Task: estimate the LC-ωPBE-D3(BJ)/SMD//B3LYP-D4 result for the reaction NH3 + SiBr(SiH3)3 → HBr + Si(NH2)(SiH3)3 in aqueous solution (purely implicit solvation in pure water, undissociated molecules at 1 M) (remark: checked against only a few measurements).
Answer: ΔG of reaction (25 °C) 60.4 kJ/mol

Task: estimate the B2GP-PLYP-D3(BJ)//ωB97X-D3(BJ) result for the gas-phase dissociative ionization e⁻ + SnH3(SiMe3) → SnH3 + SiMe3⁺ + 2 e⁻ (remark: not checked against measurements).
Answer: 0 K thermochemical threshold energy 9.16 eV

Q: What does r2SCAN+rVV10+SOC give for a single Mo vacancy in suspended monolayer 2H-MoS2 subjected to 4% equibiaxial tension (remark: such values missed their lab check)?
A: The (2-/-) thermodynamic transition level above the valence band edge is 1.46 eV, the (2-/-) thermodynamic transition level below the conduction band edge is -0.58 eV and the ε(-1/-2) − E_vac is -4.44 eV.

Q: What does rev-vdW-DF2 give for OCCHCO* dissociation into CHCO* and CO* on Ru(10-11)?
A: The length of the breaking C-C bond at the TS is 1.58 Å, the magnitude of the TS imaginary frequency with the slab atoms held fixed is 157 cm-1, the net charge on the adsorbate at the saddle point (Bader partitioning) is -0.98 e and the ZPE(TS) − ZPE(reactant state) is -0.07 eV.

Task: estimate the transition-state theory on r2SCAN+rVV10 result for the reaction Ru(C6H6)(chd·H)* + H2 → RuH(C6H6)(chd·H)* + H* (with that H on an atom that held the fragment) on amorphous Si3N4 with 4.3 NH2 and 4.3 NH per nm², carrying the product of N-H* + Ru(C6H6)(chd) → N-Ru(C6H6)(chd·H)* (1.16 nm² cell, gas at 10 Pa) (remark: not checked against measurements; a lower path may exist; its edge-sharing tetrahedra may be unusually reactive; one patch of a glass that a learned potential made; the precursor's own reaction is doubtful; the slab has a lower form; with estimated vibrations).
Answer: log10(A / s⁻¹) for the reaction from the adsorbed state at 250 °C 11.3 and base-10 logarithm of the unimolecular rate constant from the adsorbed state in s⁻¹ at 250 °C 8.0

Q: What does LAK with a full core hole on r2SCAN geometries give for an O atom (neighbours Zn at 1.93 Å (which has 4 O), Zn at 1.93 Å (4 O), Zn at 2.05 Å (4 O), In at 2.12 Å (6 O)) in amorphous In-Zn oxide (In:Zn = 1:3) (defect-free, quenched sample 4, 1 eV broadening, energy scale calibrated to ZnO's measured peak) (remark: not checked against measurements; a learned potential made the glass)?
A: The O K-edge absorption cross section at the 1st of 3 peaks is 0.94 Mb, the X-ray absorption cross-section σ at the 2nd of 3 O K-edge peaks is 0.85 Mb and the O K-edge XAS peak height (absolute cross section, 3rd of 3 peaks) is 0.46 Mb.

Task: estimate the ωB97M-V//ωB97X-D3(BJ) result for the gas-phase release of a singly charged chlorine cation from SiHCl2I⁺ to form SiHClI (remark: not checked against measurements).
Answer: energy of dissociation at 0 K 7.96 eV

Q: What does harmonic transition-state theory on optB88-vdW//rev-vdW-DF2 give for CH2OH* → CHOH* + H* on N/Ti-terminated TiN(100) (remark: the same calculation in rev-vdW-DF2 missed its lab check on barriers)?
A: The lg(k_fwd/s⁻¹) at 200 °C is -4.9, the lg(k_fwd/s⁻¹) at 300 °C is -1.9, the lg(k_fwd/s⁻¹) at 400 °C is 0.2 and the log10(k_rev/s⁻¹) at 300 °C, per site at unit coverages is 8.1.

Q: What does binary-encounter-Bethe (BEB) theory on Hartree-Fock orbitals with an ωB97M-V threshold give for gaseous PbBr3 (name: lead tribromide) (remark: not checked against measurements; too low, as an outer core shell is left out)?
A: The σ_max (total electron-impact ionization) is 15.4 Å² and the incident electron energy at maximum ionization cross section is 60 eV.

Task: estimate the LDA result for antipolar orthorhombic (Pbca) HfO2 with W on 6.25% of the cation sites and compensating vacancies on 3.12% of the cation sites (stress-free, one quasi-random Hf29W2O64 cell) (remark: not checked against measurements).
Answer: calculated Eg (counting any defect levels) 2.60 eV

Q: What does scalar-relativistic CCSD(T) give for an isolated neutral Zr–Pb atom pair (lowest electronic state found, relative to the separated-atom limit) (remark: not checked against measurements)?
A: The energy relative to the separated atoms at R = 0.5 Å is 3800.1 eV, the energy relative to the separated atoms at R = 0.6 Å is 2097.8 eV, the energy relative to the separated atoms at R = 0.7 Å is 1235.0 eV, the energy relative to the separated atoms at R = 0.8 Å is 743.3 eV, the energy relative to the separated atoms at R = 0.9 Å is 457.3 eV and the energy relative to the separated atoms at R = 1 Å is 290.5 eV.

Task: estimate the rev-vdW-DF2 result for CH3CHCHC(ads) on Ir(111).
Answer: smallest bond length between C of the adsorbate and Ir of the surface 1.99 Å, largest C-C bond length inside the adsorbate 1.52 Å and longest carbon-hydrogen bond length in the adsorbate 1.11 Å

Q: What does ωB97X-D3(BJ) give for the gas-phase reaction Mo(CO)5 + Si(OH)(OSiH3)3 → MoH(OSi(OSiH3)3)(CO)5 (second reactant: a molecular model of a lone silanol; surface modeled: silica) (remark: the product's new H bridges the metal and a ligand's carbon)?
A: The entropy of reaction at 298 K and 1 bar is -194.1 J/(mol K) and the ZPE correction to ΔH_rxn is -3.7 kJ/mol.

Task: estimate the r2SCAN+rVV10 result for a Cl atom (bonded to Ni and 2 Al of the surface) of reacted SiH3Cl (split into SiH3 (on Ni) and Cl (on Al and Ni)) on clean NiAl(110) slab (adsorbed at a surface density of 1.08 × 10¹⁴ per cm²) (remark: other products may be lower).
Answer: d(Cl–Ni_surf) 2.39 Å, shortest adsorbate–surface Cl–Al distance 2.46 Å, max. Cl-Al bond length (adsorbate-substrate) 2.50 Å and vertical offset Δz from the highest non-H atom of the pre-adsorption surface 1.9 Å

Q: What does PBE0-D3(BJ) on r2SCAN+rVV10 geometries give for one Xe atom in sp²-bonded a-BN (at the bottleneck of one cell, in a ring of 8 B and 8 N atoms, centered 2.44 Å from the nearest atom of the unperturbed glass, shortest contact Xe–B 2.63 Å) (remark: not checked against measurements; the glass is a bond-switching model)?
A: The permeation barrier (highest point on the lowest-barrier path through the glass, relative to the free gas) is 3.20 eV and the migration barrier from the lowest-energy site to the highest saddle point on the most favorable path through the glass is 2.91 eV.

Task: estimate the GGA-PBEsol result for Sb6 cluster adsorbed on graphene (most stable cluster geometry obtained, surface reaction not included) (remark: the same calculation in r2SCAN+rVV10 missed its lab check).
Answer: energy gain per atom on clustering of isolated adatoms (positive if clustering is favorable) 2.56 eV, energy to remove one atom from the cluster as an isolated adatom 3.16 eV, per-atom atomisation energy of the adsorbed cluster into gas-phase atoms, leaving the clean slab 2.60 eV, ΔE of fission into supported clusters of size 4 and 2 1.42 eV and ΔE of fission into supported clusters of size 3 and 3 3.11 eV

Task: estimate the scalar-relativistic MP2 result for an isolated pair of neutral O and Rb atoms (lowest electronic state found, relative to the separate atoms) (remark: not checked against measurements).
Answer: energy relative to the separated atoms at R = 0.45 Å 848.4 eV, energy relative to the separated atoms at R = 0.5 Å 630.8 eV, energy relative to the separated atoms at R = 0.6 Å 368.4 eV, energy relative to the separated atoms at R = 0.7 Å 219.1 eV, energy relative to the separated atoms at R = 0.8 Å 128.5 eV and energy relative to the separated atoms at R = 0.9 Å 74.91 eV

Q: What does a mean-field microkinetic model on optB88-vdW//rev-vdW-DF2 (worse than guessing on published processes) give for thermal ALD of Mo on Mo(110) from Mo(C6H6)(CO)3, then HCOOH (doses: 10 Pa for 2 s then 100 Pa for 10 s, with 5 s purges) (remark: this model missed its lab check; the model has no sink for the precursor's carbon, so any that stays limits growth; saturation is unsure, as dense layers rebuild the surface; self-limited growth; the precursor alone deposits more if its residues can form a compound; growth that counts as self-limited may still rise with the dose)?
A: The net Mo deposition per ALD cycle at 400 °C is 27 atoms/nm².

Task: estimate the rev-vdW-DF2 result for Pt-site Rh in free-standing 1T-PtSe2 single layer (remark: such values missed their lab check).
Answer: (0/+) thermodynamic transition level above the valence band edge -0.25 eV, (0/+) thermodynamic transition level below the conduction band edge 1.56 eV, ε(+1/0) − E_vac -6.11 eV, (-/0) thermodynamic transition level above the valence band edge 0.49 eV, (-/0) thermodynamic transition level below the conduction band edge 0.81 eV and ε(0/-1) − E_vac -5.37 eV

Task: estimate the PBEsol ΔSCF on r2SCAN+rVV10 geometries result for a C atom (bonded to O and Mo, and to Si of the surface) of intact adsorbed Mo(CO)6 on adsorbate-free Si(100) with buckled Si-Si dimers in a p(2×2) arrangement (adsorbed at a surface density of 0.85 × 10¹⁴ per cm²) (remark: not checked against measurements; at best metastable, as a reacted form is lower; less sure, as electrons probably drifted into a level that the hole pulls down).
Answer: core-level C 1s binding-energy shift (relative to C bonded to O and Mo in gaseous hexacarbonylmolybdenum) -2.92 eV

Q: What does r2SCAN with HSE06 band edges give for an interstitial tantalum atom (Ta_i) in monoclinic B4 C1 [Cm] (remark: a lower state may be missing; a charge may not be stable; such peaks were too low in GaN)?
A: The PL band maximum ħω_max for radiative capture of a VBM hole in charge state 0 is 2.16 eV.

Q: What does r2SCAN+rVV10 give for the band of the rock of CH3 bonded to Si (the highest in wavenumber of 3 such; 2 modes per cell) at the reacting site after the step O-H* + O-SiMe2(NMe2)* → (O)2SiMe2* + HNMe2 (earlier: SiMe2(NMe2)2 binds at O-H and loses NMe2 as HNMe2) on amorphous SiO2 surface carrying 4.1 × 10¹⁴ OH/cm² (1.5 nm² supercell) (remark: such values missed their lab check in r2SCAN+rVV10; one small patch, and a learned potential made the glass; the product may have lower forms)?
A: The harmonic frequency ω of the band's lowest-frequency mode is 872 cm-1 and the upper end of the band's harmonic frequency range is 877 cm-1.

Task: estimate the r²SCAN result for orthorhombic Ca1 In4 Ni1 [Cmcm] (relaxed using the r2SCAN functional, a the shortest axis and b the longest).
Answer: G/A (ballistic) across (001) 0.447 ×10¹⁵ S/m², G/A (ballistic) across (100) 0.548 ×10¹⁵ S/m², G/A (ballistic) across (010) 0.377 ×10¹⁵ S/m², G/A (ballistic) across (110) 0.542 ×10¹⁵ S/m², G/A (ballistic) across (101) 0.523 ×10¹⁵ S/m² and G/A (ballistic) across (011) 0.452 ×10¹⁵ S/m²

Task: estimate the ωB97M-V//PBE0-D3(BJ) result for the gas-phase reaction TiCl4 + NH3 → TiCl3(NH2) + HCl (remark: not checked against measurements; the barrier from the reactants' complex may be much higher).
Answer: single-step enthalpy barrier at 298 K from separated reactants 80.0 kJ/mol, one-step free-energy barrier at T = 298 K and p = 1 bar, measured from the isolated reactants 119 kJ/mol, one-step free-energy barrier at T = 500 K and p = 1 bar, measured from the isolated reactants 146 kJ/mol and one-step free-energy barrier at T = 700 K and p = 1 bar, measured from the isolated reactants 173 kJ/mol